DFT results

Task: estimate the r2SCAN result for Hg<sub>3</sub>(AsO<sub>4</sub>)I (Pc).
Answer: net magnetic moment 0.0 μB/atom